DFT results

| Compound | Space group | Case | Theory | Remark | Theoretical band gap [eV] | experimental value |
|---|---|---|---|---|---|---|
| hexagonal Ti2TaZnC2 | #194 | - | r2SCAN meta-GGA | - | 0.00 | - |
| rhombohedral Tl2Pb2S3 | #166 | - | rev-vdW-DF2 | - | 0.31 | - |
| triclinic PbLa3Mo6O24 | #1 | - | r²SCANh | - | 2.12 | - |
| orthorhombic Pd2PtAl6 | #71 | - | r2SCAN meta-GGA | - | 0.00 | - |
| cubic Pd2ZnAl | #225 | - | r2SCAN meta-GGA | - | 0.00 | - |
| monoclinic Sn3O4F4 | #15 | - | DD-RSH-CAM with spin-orbit coupling | - | 6.20 | - |
| rhombohedral lanthanum cobaltate (LaCoO3) | #167 | - | HSE06 hybrid DFT | - | 2.66 | band gap = 0.8 eV (perovskite, approximate value) |
| tetragonal tristrontium aluminate (Sr3Al2O6) | #139 | - | DD-r²SCANH with spin-orbit coupling | - | 5.09 | Sr3Al2O6 (Pa-3): band gap = 6.3 eV |
| RuSiAsP | Pnma | - | r2SCAN meta-GGA | - | 0.69 | - |
| orthorhombic Mg3TeSe2 | #63 | - | HSE06 hybrid DFT | - | 1.98 | - |
| rhombohedral Na3AgMo2O8 | #166 | - | HSE06 hybrid DFT | - | 4.27 | - |
| rhombohedral HfTi2Mo3C6 | #160 | - | r2SCAN meta-GGA | - | 0.00 | - |
| defect chalcopyrite mercury gallium sulfide | #82 | - | HSE06 hybrid DFT | - | 2.70 | band gap = 2.84 eV (defect chalcopyrite, 298 K) |
| tetragonal ordered Ge0.2Si0.8 | #88 | - | HSE06 hybrid DFT | - | 1.11 | Ge0.2Si0.8 (alloy, amorphous): optical gap = 1.62 eV (film, hydrogenated (a-Si1-xGex:H), glow discharge) |
| K2WO4 | C2/m | - | HSE06 hybrid DFT | - | 6.20 | - |
| tetragonal CuAlGeSiP4 | #82 | - | r2SCAN meta-GGA | - | 0.61 | - |
| double perovskite Ca2AlTaO6 | - | - | r2SCAN meta-GGA | - | 4.76 | - |
| NaCuZnSiS4 | I-4 | - | HSE06 hybrid DFT | - | 3.11 | - |
| TlDy15O23(O2) | P1 | start: r²SCAN | GW (G0W0 from r²SCAN) | 4f levels left out | 4.70 | - |
| trigonal ordered HfTe0.25Se1.75 | #156 | - | HSE06 hybrid DFT | - | 0.83 | - |
| triclinic SnGeO2F4 | #2 | - | HSE06 hybrid DFT | - | 4.03 | - |
| Cs4Li3CuSe2S2 | P-4m2 | - | HSE06 hybrid DFT | - | 2.76 | - |
| Rb3TlCu2Nb2O2Te6 | P21 | - | HSE06 hybrid DFT | - | 1.72 | - |
| cubic Zr4Sb3 | #220 | - | r²SCAN+rVV10 | - | 0.00 | - |